Computed values

compound; space group; case; method; remark; result
NiAs-type CuSn; -; -; GGA-PBEsol; -; "electronic density of states near the Fermi level (within about 0.2 eV) 0.328 states/eV per atom; average electron speed at the Fermi level 11.56 10⁵ m/s"
N3TaTiV; P-6; -; HSE; -; electronic density of states near the Fermi level (within about 0.2 eV) 0.172 states/eV per atom
MoRh5; P-62m; constrained to the MoPd5 lattice; HSE; -; electronic density of states near the Fermi level (within about 0.2 eV) 0.760 states/eV per atom
GaHf4Zn; I422; -; HSE; -; electronic density of states near the Fermi level (within about 0.2 eV) 0.603 states/eV per atom
Ta2Li; P21/m; -; HSE; -; electronic density of states near the Fermi level (within about 0.2 eV) 0.816 states/eV per atom
AuIrZnZr; I-4m2; -; BEEF-vdW; -; "electronic density of states near the Fermi level (within about 0.2 eV) 0.412 states/eV per atom; average electron speed at the Fermi level 2.663 10⁵ m/s"
CaScS2; P4/mmm; -; GGA-PBEsol; -; "electronic density of states near the Fermi level (within about 0.2 eV) 0.341 states/eV per atom; average electron speed at the Fermi level 6.447 10⁵ m/s; polycrystalline shear modulus in the Voigt-Reuss-Hill approximation 56.41 GPa; VRH-averaged elastic modulus E 137.8 GPa; elastic modulus C11 151.2 GPa; elastic modulus C12 76.06 GPa"
Cu2NiSn; Amm2; -; HSE; -; electronic density of states near the Fermi level (within about 0.2 eV) 0.310 states/eV per atom
Zr2Ir; I4/mmm; -; r²SCAN; -; "electronic density of states near the Fermi level (within about 0.2 eV) 0.661 states/eV per atom; average electron speed at the Fermi level 4.121 10⁵ m/s; directionally averaged bare plasma frequency 4.090 eV; in-plane Drude plasma frequency 3.963 eV; free-carrier plasma energy in the c direction 4.333 eV; ρ0λ averaged over transport directions 13.34 10⁻¹⁶ Ω m²"
Ba4PSi; P4/mmm; -; GAM; -; electronic density of states near the Fermi level (within about 0.2 eV) 0.649 states/eV per atom
PtGaGe; F-43m; on the lattice of CoGaGe; HISS; -; "electronic density of states near the Fermi level (within about 0.2 eV) 0.245 states/eV per atom; average electron speed at the Fermi level 12.04 10⁵ m/s"
Cu2Ga2MgSc; P-3m1; -; r2SCAN+D3(BJ)-ATM+SOC; -; electronic density of states near the Fermi level (within about 0.2 eV) 0.397 states/eV per atom
Zr4CuGaC2; P-6m2; on the lattice of Ti4CuGaC2; HSE; -; electronic density of states near the Fermi level (within about 0.2 eV) 0.315 states/eV per atom
Sc4Ge2Br3Cl; Cm; -; TM; -; electronic density of states near the Fermi level (within about 0.2 eV) 0.181 states/eV per atom
Sn2YZn; P4/nmm; -; HISS; -; electronic density of states near the Fermi level (within about 0.2 eV) 0.343 states/eV per atom
MgScPtRh; F-43m; -; r2SCAN-L; doubtful: the average over energy may be far from the value at the Fermi level itself, and can even change the other way; electronic density of states near the Fermi level (within about 0.2 eV) 0.496 states/eV per atom